DFT results

1. low-density a-InGaZnO₄ (ρ = 5.24 g/cm³), O atom (bonded to 2 In and 1 Zn; 3.17 Å from the defect) at an O vacancy (charge 0; the missing O was bonded to 1 In, 1 Ga and 1 Zn; nearest metals In at 1.4 Å, Ga at 1.4 Å, Zn at 2.6 Å, Zn at 3.4 Å and Zn at 3.5 Å): HSE06 on r²SCAN geometries (remark: such values missed their lab check; a learned potential made the glass; the sign means little, as η is near 1) ¹⁷O C_Q 5.65 MHz